Relaxed structures from a DFT study of Cu on Au's site at the 1/2⟨110⟩ 60° dislocation in Au (Fm-3m)

They can include metastable forms and reference structures, such as a clean host or a free molecule. Learned potentials proposed many of the starting structures, and made any amorphous part.

The defect in the dipole's cell (Au629Cu), relaxed in PBEsol with the first 429 atoms held:
630
Lattice="43.9403 0 -0.7218 1.2405 28.2963 0.7132 0 0 8.6613" pbc="T T T"
Au 36.045 0.956 -0.277
Au 20.598 1.246 -0.286
Au 27.482 3.318 -0.309
Au 32.586 3.256 -0.284
Au 22.343 3.484 -0.265
Au 42.462 10.467 -0.264
Au 44.093 12.923 -0.321
Au 37.706 3.279 -0.156
Au 29.203 5.614 -0.243
Au 34.266 5.583 -0.192
Au 24.117 5.735 -0.234
Au 30.933 7.942 -0.177
Au 25.957 8.037 -0.189
Au 40.888 8.031 -0.162
Au 37.557 10.347 -0.157
Au 39.202 12.779 -0.186
Au 40.848 15.215 -0.201
Au 42.473 17.647 -0.219
Au 41.219 1.049 -0.068
Au 39.33 5.637 -0.109
Au 35.922 7.942 -0.146
Au 42.842 3.41 -0.025
Au 3.418 10.666 0.269
Au 1.867 8.208 0.388
Au 1.799 15.387 0.369
Au 20.11 27.293 0.397
Au 40.818 26.998 0.543
Au 42.774 22.468 0.58
Au 0.494 5.775 0.713
Au 44.384 24.811 0.692
Au 2.457 1.239 0.805
Au 4.097 3.591 0.917
Au 7.662 1.351 1.085
Au 30.035 3.273 1.136
Au 18.012 1.334 1.193
Au 12.848 1.4 1.218
Au 35.143 3.259 1.212
Au 24.919 3.391 1.15
Au 19.751 3.582 1.217
Au 31.735 5.588 1.218
Au 26.666 5.664 1.198
Au 21.545 5.822 1.233
Au 5.761 5.899 1.224
Au 43.357 8.107 1.224
Au 40.011 10.398 1.245
Au 41.647 12.837 1.196
Au 43.294 15.285 1.17
Au 38.634 0.983 1.28
Au 9.334 3.659 1.262
Au 14.542 3.7 1.284
Au 36.798 5.597 1.295
Au 16.305 5.97 1.303
Au 33.429 7.931 1.283
Au 28.44 7.978 1.257
Au 38.409 7.977 1.301
Au 23.492 8.119 1.263
Au 18.646 8.322 1.307
Au 41.597 20.023 1.274
Au 43.805 1.14 1.448
Au 40.27 3.332 1.357
Au 41.872 5.698 1.374
Au 11.007 5.981 1.366
Au 9.122 8.33 1.445
Au 13.89 8.419 1.369
Au 20.42 10.669 1.357
Au 15.572 10.831 1.417
Au 10.721 10.801 1.496
Au 12.356 13.234 1.533
Au 17.24 13.196 1.471
Au 18.917 15.545 1.533
Au 4.005 22.616 1.545
Au 2.067 27.171 1.468
Au 5.866 10.718 1.619
Au 7.485 13.149 1.627
Au 9.132 15.587 1.625
Au 14.023 15.634 1.564
Au 10.79 18.008 1.618
Au 15.715 18.008 1.606
Au 7.477 20.34 1.625
Au 12.456 20.394 1.639
Au 9.081 22.722 1.625
Au 5.604 24.982 1.56
Au 7.237 27.334 1.633
Au 4.296 8.295 1.67
Au 4.246 15.476 1.737
Au 5.88 17.917 1.686
Au 2.531 20.204 1.712
Au 17.445 20.357 1.665
Au 14.144 22.739 1.703
Au 10.732 25.063 1.705
Au 0.971 10.565 1.813
Au 2.598 13.026 1.765
Au 0.98 17.745 1.847
Au 15.841 25.058 1.786
Au 12.407 27.382 1.825
Au 17.54 27.356 1.858
Au 41.772 24.726 1.986
Au 43.414 27.073 2.108
Au 1.488 3.501 2.22
Au 3.093 5.848 2.314
Au 5.052 1.319 2.366
Au 36.045 0.956 2.61
Au 20.598 1.246 2.601
Au 10.262 1.38 2.627
Au 27.482 3.318 2.578
Au 32.586 3.256 2.603
Au 22.343 3.484 2.622
Au 6.723 3.623 2.591
Au 29.203 5.614 2.644
Au 42.462 10.467 2.623
Au 44.093 12.923 2.566
Au 44.024 20.101 2.555
Au 15.429 1.388 2.66
Au 37.706 3.279 2.731
Au 11.938 3.695 2.737
Au 17.148 3.66 2.698
Au 34.266 5.583 2.695
Au 24.117 5.735 2.653
Au 18.942 5.908 2.709
Au 30.933 7.942 2.711
Au 35.922 7.942 2.741
Au 25.957 8.037 2.698
Au 40.888 8.031 2.725
Au 21.054 8.219 2.725
Au 37.557 10.347 2.73
Au 39.202 12.779 2.701
Au 40.848 15.215 2.687
Au 42.473 17.647 2.668
Au 41.219 1.049 2.819
Au 39.33 5.637 2.779
Au 8.383 5.939 2.796
Au 13.651 5.997 2.784
Au 11.514 8.386 2.846
Au 16.263 8.397 2.781
Au 22.843 10.556 2.78
Au 17.998 10.77 2.828
Au 42.842 3.41 2.863
Au 13.146 10.839 2.897
Au 19.678 13.114 2.891
Au 14.798 13.238 2.943
Au 1.439 22.538 2.922
Au 3.031 24.902 2.941
Au 6.713 8.3 2.967
Au 8.297 10.752 2.992
Au 9.92 13.196 3.019
Au 11.576 15.624 3.033
Au 16.472 15.608 2.99
Au 18.173 17.963 3.049
Au 6.548 22.679 3.028
Au 4.653 27.264 2.984
Au 5.044 13.1 3.134
Au 6.69 15.538 3.118
Au 8.333 17.971 3.086
Au 13.252 18.023 3.052
Au 4.998 20.283 3.091
Au 9.963 20.378 3.069
Au 14.952 20.387 3.098
Au 11.613 22.74 3.112
Au 8.168 25.039 3.072
Au 3.418 10.666 3.156
Au 3.428 17.845 3.199
Au 16.676 22.719 3.165
Au 18.393 25.019 3.232
Au 13.289 25.069 3.204
Au 9.827 27.364 3.191
Au 1.867 8.208 3.275
Au 1.799 15.387 3.256
Au 20.11 27.293 3.284
Au 14.975 27.384 3.3
Au 40.818 26.998 3.43
Au 42.774 22.468 3.467
Au 0.494 5.775 3.6
Au 44.384 24.811 3.579
Au 2.457 1.239 3.692
Au 4.097 3.591 3.804
Au 7.662 1.351 3.972
Au 30.035 3.273 4.023
Au 24.919 3.391 4.037
Au 18.012 1.334 4.08
Au 12.848 1.4 4.105
Au 35.143 3.259 4.099
Au 19.751 3.582 4.104
Au 9.334 3.659 4.149
Au 31.735 5.588 4.105
Au 26.666 5.664 4.085
Au 21.545 5.822 4.12
Au 5.761 5.899 4.111
Au 28.44 7.978 4.144
Au 43.357 8.107 4.111
Au 40.011 10.398 4.132
Au 41.647 12.837 4.083
Au 43.294 15.285 4.057
Au 38.634 0.983 4.167
Au 40.27 3.332 4.244
Au 14.542 3.7 4.171
Au 36.798 5.597 4.182
Au 16.305 5.97 4.191
Au 33.429 7.931 4.17
Au 38.409 7.977 4.188
Au 23.492 8.119 4.15
Au 18.646 8.322 4.194
Au 20.42 10.669 4.245
Au 41.597 20.023 4.161
Au 43.805 1.14 4.335
Au 41.872 5.698 4.261
Au 11.007 5.981 4.253
Au 9.122 8.33 4.332
Au 13.89 8.419 4.257
Au 15.572 10.831 4.304
Au 10.721 10.801 4.383
Au 12.356 13.234 4.42
Au 17.24 13.196 4.358
Au 18.917 15.545 4.42
Au 4.005 22.616 4.433
Au 5.604 24.982 4.447
Au 2.067 27.171 4.355
Au 5.866 10.718 4.506
Au 7.485 13.149 4.514
Au 9.132 15.587 4.512
Au 14.023 15.634 4.451
Au 10.79 18.008 4.505
Au 15.715 18.008 4.493
Au 7.477 20.34 4.512
Au 12.456 20.394 4.526
Au 9.081 22.722 4.512
Au 7.237 27.334 4.52
Au 4.296 8.295 4.557
Au 4.246 15.476 4.624
Au 5.88 17.917 4.573
Au 2.531 20.204 4.599
Au 17.445 20.357 4.552
Au 14.144 22.739 4.59
Au 10.732 25.063 4.592
Au 0.971 10.565 4.7
Au 2.598 13.026 4.652
Au 0.98 17.745 4.734
Au 15.841 25.058 4.673
Au 12.407 27.382 4.712
Au 17.54 27.356 4.746
Au 41.772 24.726 4.873
Au 43.414 27.073 4.996
Au 1.488 3.501 5.107
Au 3.093 5.848 5.201
Au 5.052 1.319 5.253
Au 44.024 20.101 5.442
Au 36.045 0.956 5.497
Au 20.598 1.246 5.488
Au 10.262 1.38 5.514
Au 15.429 1.388 5.547
Au 27.482 3.318 5.465
Au 32.586 3.256 5.49
Au 22.343 3.484 5.51
Au 6.723 3.623 5.478
Au 29.203 5.614 5.531
Au 24.117 5.735 5.54
Au 42.462 10.467 5.51
Au 44.093 12.923 5.453
Au 37.706 3.279 5.618
Au 11.938 3.695 5.624
Au 17.148 3.66 5.586
Au 34.266 5.583 5.582
Au 18.942 5.908 5.596
Au 30.933 7.942 5.598
Au 35.922 7.942 5.628
Au 25.957 8.037 5.586
Au 40.888 8.031 5.612
Au 21.054 8.219 5.612
Au 37.557 10.347 5.617
Au 39.202 12.779 5.588
Au 40.848 15.215 5.574
Au 42.473 17.647 5.555
Au 41.219 1.049 5.706
Au 39.33 5.637 5.666
Au 8.383 5.94 5.683
Au 13.651 5.997 5.671
Au 11.514 8.386 5.733
Au 16.263 8.397 5.668
Au 22.843 10.556 5.667
Au 17.998 10.77 5.715
Au 42.842 3.41 5.75
Au 13.145 10.839 5.784
Au 19.678 13.114 5.778
Au 14.798 13.238 5.83
Au 1.439 22.538 5.809
Au 3.031 24.902 5.828
Au 6.713 8.3 5.855
Au 8.297 10.752 5.879
Au 9.92 13.196 5.906
Au 11.576 15.624 5.92
Au 16.472 15.608 5.877
Au 13.252 18.023 5.939
Au 18.173 17.963 5.936
Au 6.548 22.679 5.916
Au 4.653 27.264 5.871
Au 3.418 10.666 6.043
Au 5.044 13.1 6.021
Au 6.69 15.538 6.005
Au 8.333 17.971 5.973
Au 4.998 20.283 5.978
Au 9.963 20.378 5.956
Au 14.952 20.387 5.985
Au 11.613 22.74 5.999
Au 8.168 25.039 5.959
Au 1.799 15.387 6.143
Au 3.428 17.845 6.086
Au 16.676 22.719 6.052
Au 18.393 25.019 6.119
Au 13.289 25.069 6.091
Au 9.827 27.364 6.078
Au 1.867 8.208 6.162
Au 20.11 27.293 6.171
Au 14.975 27.384 6.187
Au 40.818 26.998 6.317
Au 42.774 22.468 6.354
Au 0.494 5.775 6.487
Au 44.384 24.811 6.466
Au 2.457 1.239 6.579
Au 4.097 3.591 6.692
Au 7.662 1.351 6.859
Au 30.035 3.273 6.91
Au 24.919 3.391 6.925
Au 43.294 15.285 6.944
Au 18.012 1.334 6.968
Au 12.848 1.4 6.992
Au 35.143 3.259 6.987
Au 19.751 3.582 6.991
Au 9.334 3.659 7.037
Au 31.735 5.588 6.992
Au 26.666 5.664 6.973
Au 21.545 5.822 7.007
Au 5.761 5.899 6.998
Au 28.44 7.978 7.031
Au 23.492 8.119 7.038
Au 43.357 8.107 6.999
Au 40.011 10.398 7.019
Au 41.647 12.837 6.971
Au 41.597 20.023 7.048
Au 38.634 0.983 7.053
Au 40.27 3.332 7.131
Au 14.542 3.7 7.058
Au 36.798 5.597 7.069
Au 41.872 5.698 7.149
Au 11.007 5.981 7.14
Au 16.305 5.97 7.078
Au 33.429 7.931 7.057
Au 38.409 7.977 7.075
Au 18.646 8.322 7.081
Au 13.89 8.419 7.144
Au 20.42 10.669 7.131
Au 43.805 1.14 7.223
Au 9.122 8.33 7.219
Au 15.572 10.831 7.191
Au 17.24 13.196 7.245
Au 2.067 27.171 7.242
Au 10.721 10.801 7.27
Au 12.356 13.234 7.307
Au 18.917 15.545 7.307
Au 14.023 15.634 7.338
Au 4.005 22.616 7.32
Au 5.604 24.982 7.334
Au 4.296 8.295 7.444
Au 5.866 10.718 7.393
Au 7.485 13.149 7.402
Au 9.132 15.587 7.399
Au 10.79 18.008 7.392
Au 15.715 18.008 7.38
Au 7.477 20.34 7.399
Au 12.456 20.394 7.413
Au 17.445 20.357 7.439
Au 9.081 22.722 7.399
Au 7.237 27.334 7.407
Au 2.598 13.026 7.539
Au 4.246 15.476 7.511
Au 5.88 17.917 7.461
Au 2.531 20.204 7.486
Au 14.144 22.739 7.477
Au 10.732 25.063 7.479
Au 0.971 10.565 7.586
Au 0.98 17.745 7.621
Au 15.841 25.058 7.56
Au 12.407 27.382 7.599
Au 17.54 27.356 7.633
Au 41.772 24.726 7.76
Au 43.414 27.073 7.883
Au 1.488 3.502 7.994
Au 5.052 1.319 8.14
Au 3.093 5.848 8.088
Au 44.024 20.101 8.33
Au 10.262 1.38 8.401
Au 15.429 1.388 8.434
Au 6.723 3.623 8.365
Au 11.938 3.695 8.511
Au 17.148 3.66 8.472
Au 18.942 5.908 8.483
Au 21.054 8.219 8.499
Au 8.383 5.939 8.569
Au 13.651 5.997 8.558
Au 11.514 8.386 8.62
Au 16.263 8.397 8.555
Au 22.843 10.556 8.554
Au 17.998 10.77 8.602
Au 6.713 8.3 8.741
Au 13.146 10.839 8.671
Au 19.678 13.114 8.665
Au 14.798 13.238 8.717
Au 1.439 22.538 8.695
Au 3.031 24.902 8.715
Au 8.297 10.752 8.766
Au 9.92 13.196 8.793
Au 11.576 15.624 8.807
Au 16.472 15.608 8.764
Au 13.252 18.023 8.826
Au 18.173 17.963 8.823
Au 9.963 20.378 8.843
Au 6.548 22.679 8.802
Au 8.168 25.039 8.846
Au 4.653 27.264 8.757
Au 5.044 13.1 8.908
Au 6.69 15.538 8.892
Au 8.333 17.971 8.86
Au 4.998 20.283 8.865
Au 14.952 20.387 8.872
Au 11.613 22.74 8.886
Au 16.676 22.719 8.939
Au 3.428 17.845 8.973
Au 18.393 25.019 9.006
Au 13.289 25.069 8.977
Au 9.827 27.364 8.965
Au 14.975 27.384 9.074
Au 30.895 0.941 -0.378
Au 25.768 1.042 -0.358
Au 32.637 10.306 -0.127
Au 27.72 10.38 -0.125
Au 29.421 12.736 -0.064
Au 34.317 12.702 -0.105
Au 35.973 15.127 -0.089
Au 37.594 17.57 -0.059
Au 24.543 12.901 -0.035
Au 31.094 15.106 -0.014
Au 26.222 15.251 0.037
Au 32.75 17.493 0.031
Au 39.171 20.021 -0.026
Au 21.355 15.456 0.075
Au 27.915 17.623 0.1
Au 23.06 17.798 0.146
Cu 29.631 19.89 0.144
Au 34.347 19.943 0.089
Au 32.224 22.346 0.146
Au 37.489 22.38 0.129
Au 24.876 20.135 0.197
Au 19.937 20.302 0.223
Au 26.922 22.446 0.216
Au 28.741 24.638 0.224
Au 33.93 24.634 0.189
Au 21.758 22.606 0.271
Au 39.148 24.695 0.322
Au 23.53 24.862 0.303
Au 30.44 26.933 0.266
Au 35.606 26.942 0.294
Au 25.28 27.096 0.323
Au 33.462 0.94 1.094
Au 28.332 0.974 1.066
Au 23.187 1.141 1.118
Au 30.175 10.328 1.317
Au 35.1 10.315 1.308
Au 25.276 10.458 1.323
Au 36.76 12.734 1.304
Au 38.408 15.171 1.305
Au 40.024 17.602 1.318
Au 31.869 12.701 1.362
Au 26.979 12.808 1.391
Au 22.111 13.008 1.426
Au 33.536 15.096 1.396
Au 35.17 17.526 1.436
Au 28.656 15.166 1.452
Au 23.787 15.348 1.5
Au 30.316 17.549 1.493
Au 31.928 19.925 1.522
Au 36.751 19.992 1.492
Au 25.485 17.692 1.568
Au 20.622 17.891 1.601
Au 27.324 20.037 1.582
Au 29.574 22.27 1.582
Au 34.866 22.346 1.562
Au 31.312 24.611 1.647
Au 22.415 20.227 1.658
Au 40.109 22.416 1.686
Au 24.326 22.523 1.692
Au 19.212 22.672 1.725
Au 36.537 24.663 1.66
Au 26.124 24.759 1.709
Au 33.014 26.92 1.706
Au 27.868 26.989 1.731
Au 20.954 24.951 1.775
Au 38.207 26.968 1.829
Au 22.691 27.201 1.808
Au 30.894 0.941 2.509
Au 25.767 1.042 2.529
Au 32.637 10.306 2.759
Au 27.72 10.379 2.761
Au 29.421 12.736 2.82
Au 34.316 12.703 2.782
Au 35.972 15.128 2.799
Au 37.592 17.571 2.83
Au 24.541 12.896 2.851
Au 31.093 15.105 2.868
Au 26.216 15.234 2.922
Au 32.739 17.501 2.913
Au 39.17 20.021 2.861
Au 21.355 15.455 2.962
Au 27.895 17.57 2.987
Au 23.058 17.796 3.032
Au 29.636 19.909 3.019
Au 34.343 19.942 2.963
Au 32.224 22.322 3.033
Au 37.488 22.379 3.016
Au 24.868 20.131 3.076
Au 19.937 20.301 3.111
Au 26.928 22.423 3.1
Au 28.729 24.643 3.104
Au 33.928 24.627 3.077
Au 21.758 22.604 3.158
Au 39.147 24.695 3.209
Au 23.53 24.86 3.19
Au 30.437 26.934 3.153
Au 35.604 26.94 3.181
Au 25.28 27.094 3.211
Au 33.463 0.94 3.981
Au 28.332 0.973 3.954
Au 23.187 1.142 4.004
Au 30.175 10.327 4.203
Au 35.099 10.315 4.195
Au 25.275 10.455 4.211
Au 31.868 12.697 4.248
Au 36.76 12.734 4.191
Au 38.408 15.171 4.192
Au 40.025 17.603 4.204
Au 26.976 12.797 4.28
Au 22.11 13.008 4.314
Au 28.653 15.138 4.343
Au 33.533 15.098 4.281
Au 35.163 17.53 4.322
Au 23.786 15.345 4.388
Au 30.321 17.489 4.4
Au 36.747 19.991 4.378
Au 25.477 17.683 4.458
Au 20.623 17.891 4.489
Au 31.992 19.903 4.45
Au 27.264 20.017 4.501
Au 22.415 20.225 4.547
Au 29.564 22.335 4.504
Au 34.866 22.338 4.45
Au 31.321 24.616 4.529
Au 36.534 24.66 4.547
Au 40.109 22.416 4.573
Au 24.325 22.518 4.578
Au 19.211 22.672 4.611
Au 26.126 24.753 4.593
Au 33.016 26.921 4.593
Au 27.866 26.988 4.621
Au 20.954 24.951 4.662
Au 38.206 26.967 4.716
Au 22.69 27.202 4.694
Au 30.894 0.941 5.396
Au 25.768 1.042 5.417
Au 32.637 10.305 5.647
Au 27.719 10.376 5.649
Au 29.421 12.728 5.711
Au 34.316 12.703 5.668
Au 24.541 12.897 5.74
Au 35.971 15.128 5.684
Au 37.591 17.571 5.714
Au 39.169 20.021 5.748
Au 31.095 15.094 5.762
Au 26.216 15.234 5.812
Au 32.741 17.494 5.812
Au 21.356 15.456 5.85
Au 27.896 17.57 5.875
Au 23.06 17.798 5.922
Au 29.633 19.911 5.928
Au 34.348 19.94 5.875
Au 32.223 22.322 5.918
Au 37.488 22.379 5.902
Au 24.875 20.135 5.982
Au 19.937 20.302 5.998
Au 26.925 22.425 5.987
Au 21.759 22.605 6.045
Au 28.731 24.635 6.007
Au 33.927 24.627 5.964
Au 30.436 26.932 6.039
Au 39.147 24.695 6.096
Au 23.53 24.861 6.075
Au 35.604 26.94 6.068
Au 25.28 27.095 6.096
Au 28.332 0.974 6.841
Au 33.462 0.94 6.868
Au 23.187 1.141 6.891
Au 30.175 10.326 7.092
Au 35.1 10.315 7.082
Au 25.276 10.457 7.099
Au 31.869 12.697 7.137
Au 36.76 12.734 7.078
Au 38.407 15.171 7.078
Au 40.024 17.603 7.091
Au 26.978 12.804 7.168
Au 22.111 13.009 7.201
Au 33.536 15.094 7.169
Au 28.655 15.156 7.234
Au 35.17 17.525 7.208
Au 23.789 15.35 7.276
Au 30.317 17.529 7.303
Au 25.489 17.697 7.347
Au 36.753 19.991 7.267
Au 34.866 22.345 7.338
Au 20.623 17.892 7.376
Au 31.932 19.924 7.377
Au 27.334 20.049 7.423
Au 22.417 20.227 7.434
Au 29.573 22.26 7.428
Au 31.31 24.61 7.412
Au 36.537 24.662 7.434
Au 40.109 22.416 7.459
Au 24.325 22.525 7.466
Au 19.212 22.673 7.498
Au 26.124 24.76 7.479
Au 20.954 24.952 7.549
Au 33.013 26.92 7.479
Au 27.869 26.987 7.507
Au 38.207 26.968 7.603
Au 22.691 27.202 7.581
